crystal; symmetry; case; method; remark; result; measured
La2AuCu4Sn3; C222, No. 21; Cd_Cu (site 1 of 3), 1/12 substitution; PET-OMat-S (machine-learned potential); -; substitutional energy 0.31 eV; -
RuCu8Al3; P3m1, No. 156; neutral V_Al (next to 5 Cu and 3 Ru), supercell of 48 atoms; rMS-RPBEl; -; DOS within ~0.4 eV of EF 0.393 states/eV per atom; -
ordered InAs0.4Sb0.6; Cm, No. 8; (010) face, 9.0 Å thick film; LDA; -; theoretical electronic band gap 0.71 eV; "bulk InAs0.4Sb0.6 (alloy, F-43m): optical gap = 0.1 eV (298 K, approximate composition of gap minimum; may be raised by Moss-Burstein shift, optical absorption)"
ordered PbS0.4Te0.6; C2/m, No. 12; Se_Te (site 1 of 2), 1/9 substitution; HSE06; -; "theoretical maximum bandgap in the neighbourhood of the Fermi energy 0.995 eV; theoretical gap between the highest occupied and lowest unoccupied levels 0.995 eV"; -
Ta4SiSe8; F-43m, No. 216; (001) face, 5.2 Å thick film; rVV10; -; electron work function 4.60 eV; -
Ga2BiSbO8; Cmmm, No. 65; (100) face, 9.7 Å thick film; LDA; -; electron work function 7.41 eV; -
Mg3Ta6O11; P-3m1; P substituting for O (next to 4 Ta), 1 in 22; r2SCAN; -; substitutional energy 6.60 eV; -
kotulskite (PdTe); P63/mmc; (10-10) surface, 3.6 Å film; r2SCAN; -; DOS within ~0.2 eV of EF 0.591 states/eV per atom; -
LiNbO3-type MgTiO3; R3c; In substituting for Ti, 1 in 8; PBEsol; -; substitutional energy 6.98 eV; -
LiTiPtAl; P4/nmm; -; r2SCAN; -; volume per atom 15.0 A^3/atom; -
CsK2Cu3Sb2; R-3m, No. 166; neutral K_i, 32-atom simulation cell, with respect to the elemental phases; PBEsol; doubtful; defect formation energy 0.49 eV; -
La2Au3Cu; Pmm2; -; optB88-vdW; -; DOS within ~0.4 eV of EF 0.699 states/eV per atom; -